Computed values

Hf3TiSe4Te4 (P3m1), Sc substituting for Hf (next to 3 Se and 3 Te), 1 in 9 | r2SCAN+D3(BJ) | DOS near E_F (about ±0.4 eV): 0.262 states/eV per atom
FeRhAl2 (P4/mmm), (110) surface, 4.1 Å film | PBEsol | DOS near E_F (about ±0.2 eV): 0.587 states/eV per atom | spin polarization around the Fermi energy: -7.04 % | maximum atom-resolved spin moment: 2.137 μB
Al1 As1 Ga3 N3 (Cm), substitutional In on the Al site (In_{Al}) (site 1 of 2), substituted fraction x = 1/4 | HSE06 (remark: doubtful: it includes the strain energy of another functional's geometry) | ΔE_sub: 2.44 eV
B4 Ga1 P4 Sb1 (I-4), neutral Sb antisite on the P site (Sb_{P}), 30-atom supercell, referenced to the pure elements | N12 (remark: doubtful: it includes the strain energy of another functional's geometry) | E_f: 1.71 eV
La2 N2 Pt1 (Fmmm) | r2SCAN | bulk modulus B: 128 GPa
Ba1 Mg3 (Fm-3m), (110)-oriented surface, 16.5 Å thick film | TM | work function φ: 2.63 eV
CoPd2 (C2/m) | PET-OMat-S (machine-learned potential) | wavenumber of the lowest-lying optical phonon at the Brillouin zone centre (negative if imaginary): 63.47 cm⁻¹
Au2 Cu1 Ta1 (P4/mmm), neutral Au antisite on the Ta site (Au_{Ta}), cell size N_atoms = 32 | r2SCAN+rVV10 | DOS near E_F (about ±0.4 eV): 0.519 states/eV per atom
HfRh3Ge2 (P63/mmc), Ta substituting for Hf, 1 in 6 | r2SCAN | DOS near E_F (about ±0.4 eV): 0.322 states/eV per atom
In6 Ni3 Pd1 (P3m1), neutral interstitial C atom (C_{i}), cell size N_atoms = 30 | vdW-DF3-opt2 | DOS near E_F (about ±0.4 eV): 0.337 states/eV per atom
Cu1 Ge1 Ta1 (Pnma), (001)-oriented surface, 11.1 Å thick film | r2SCAN | average nearest-neighbor distance: 2.490 Å | geometric slab thickness excluding atomic radii: 9.839 Å | shortest interatomic distance: 2.379 Å
Mo4STe7 (P1), neutral Te vacancy (site 7 of 7), 24-atom cell, from the pure elements | HSE06 (remark: doubtful: it includes the strain energy of another functional's geometry) | E_f: 2.83 eV
K2NaNbSe4 (I-42m), (100) surface, 15.9 Å film | TPSS (remark: doubtful: the cells may differ in a second way, such as a distortion that only some of them made, so their differences needn't come from the stated change) | valence band maximum below the vacuum level: 5.69 eV
TiPd4Al3 (R-3m) | MACE-MPA-0 (machine-learned potential) (remark: without LO-TO splitting) | maximum zone-center phonon frequency (no LO-TO splitting): 268 cm⁻¹
ordered Hg0.2Zn0.8Te (I-4m2) | RS-DDH | calculated width of the largest electronic gap close to E_F: 1.431 eV | calculated E_LUMO − E_HOMO: 1.431 eV
Al1 Cu1, slab cut parallel to the (010) plane, ~8 Å thick, indexed on the ordered crystal's axes, outermost Al replaced by Sn | HISS | calculated band gap: 0.00 eV